[rev-vdW-DF2] atomic Al adsorbed on Al-terminated Al3Ti(110) precovered with 17.1 Al per nm², 1.4 nm² cell (remark: the surface itself rearranges; the layer rearranges into a higher form than its reference, and a lower one may exist): shortest bond from adsorbate Al to surface Al = 2.67 Å